Calculated properties

cleavage of the Ge–Si bond by aqueous F⁻ in the GeH<sub>2</sub>(SiH<sub>3</sub>)-SiH<sub>3</sub> cluster model of SiGe, no additional explicit H2O molecules, 1 mol/L etchant, direct route without an adduct; ωB97M-V/SMD//B3LYP-D4 (remark: this method missed its lab check; rough, as its top isn't a saddle; with so few waters the barrier may be far off; ωB97M-V's barriers for Ge and SiGe are far above those from measured etch rates); Gibbs energy barrier at 25 °C (largest rise from the reactants or any minimum reached first): 94.7 kJ/mol; log10 of the Eyring rate per bond in s⁻¹ (25 °C, 1 mol/L of etchant): -3.8; log10 of the second-order Eyring rate constant per bond in L mol⁻¹ s⁻¹ (25 °C, dilute limit): -3.8
Si-N bond scission by aqueous H<sub>3</sub>PO<sub>4</sub> in Si(NH<sub>2</sub>)<sub>3</sub>-NH<sub>2</sub> (a model cluster for Si3N4), 4 added explicit waters, c(etchant) = 1 mol/L, associative path instead of the lowest path located; PBE0-D3(BJ)/SMD//B3LYP-D4 (remark: this method missed its lab check; rough, as a constrained structure stands in for a saddle; ωB97M-V's Si-N barriers are far below those from measured etch rates); Gibbs energy barrier at 25 °C (largest rise from the reactants or any minimum reached first): 52.6 kJ/mol
wet-etch step in which aqueous F⁻ together with NH<sub>4</sub>⁺ breaks the Si-Ge bond of SiH(OH)<sub>2</sub>-GeH<sub>3</sub> (cluster model for SiGe), 1 M pre-complexed etchant, +3 explicit H2O, associative route; r2SCAN-D4/SMD//B3LYP-D4 (remark: this method missed its lab check; ωB97M-V's barriers for Ge and SiGe are far above those from measured etch rates); Gibbs energy barrier at 25 °C (largest rise from the reactants or any minimum reached first): 32.1 kJ/mol; log10 of the Eyring rate per bond in s⁻¹ (25 °C, 1 mol/L of preassociated etchant): 7.2
Ge–Si bond oxidation by aqueous H<sub>2</sub>O<sub>2</sub>/HCl in the GeH<sub>3</sub>-SiH<sub>3</sub> cluster model of SiGe, 1 mol dm⁻³ preassociated etchant, 3 further water molecules treated explicitly, oxidation in one elementary step; ωB97M-V/SMD//B3LYP-D4 (remark: this method missed its lab check; ωB97M-V's barriers for Ge and SiGe are far above those from measured etch rates); Gibbs energy barrier at 25 °C (largest rise from the reactants or any minimum reached first): 136.9 kJ/mol; log10 of the Eyring rate per bond in s⁻¹ (25 °C, 1 mol/L of preassociated etchant): -11.2
the aqueous cleavage of the Si-N bond of SiF3-NHSiH3 (a cluster model of silicon nitride) by F⁻, 2 further explicit waters, etchant at 1 mol/L, an alternative to the lowest path found, associative path; LC-ωPBE-D3(BJ)/SMD//B3LYP-D4 (remark: this method missed its lab check; ωB97M-V's Si-N barriers are far below those from measured etch rates); Gibbs energy barrier at 25 °C (largest rise from the reactants or any minimum reached first): 33.5 kJ/mol
the aqueous cleavage of the Si-O bond of Si(NH2)(OH)2-OSiH3 (a cluster model of silicon oxynitride) by OH⁻ with N(CH3)4⁺, 3 further explicit waters, etchant at 1 mol/L, its parts already together, an alternative to the lowest path found, associative path; LC-ωPBE-D3(BJ)/SMD//B3LYP-D4 (remark: this method missed its lab check); Gibbs energy barrier at 25 °C (largest rise from the reactants or any minimum reached first): 62.3 kJ/mol
breaking of the germanium-germanium bond in Ge(GeH<sub>3</sub>)(OH)F-GeH<sub>3</sub> (a molecular model of germanium) by the OH⁻ ion in water, 1 M etchant, 3 more waters treated explicitly, associative channel; PBE0-D3(BJ)/SMD//B3LYP-D4 (remark: this method missed its lab check; ωB97M-V's barriers for Ge and SiGe are far above those from measured etch rates); Gibbs energy barrier at 25 °C (largest rise from the reactants or any minimum reached first): 70.6 kJ/mol; log10 of the Eyring rate per bond in s⁻¹ (25 °C, 1 mol/L of etchant): 0.4
water-induced Hf–O bond scission in aqueous Hf(OH)<sub>3</sub>-OHf(OH)<sub>3</sub> (a molecular model of HfO<sub>2</sub>), no additional explicit H2O molecules, 1 mol/L etchant, hydrolytic route; r2SCAN-D4/SMD//B3LYP-D4 (remark: this method missed its lab check; the metal has fewer neighbors than in many solids, so may react far more easily than its film; the metal may hold too few waters; ωB97M-V's barriers on metals are below measured ones; forms with a further bridge, which can be much lower, were left out); Gibbs energy barrier at 25 °C (largest rise from the reactants or any minimum reached first): 50.0 kJ/mol; log10 of the Eyring rate per bond in s⁻¹ (25 °C, in pure water): 4.0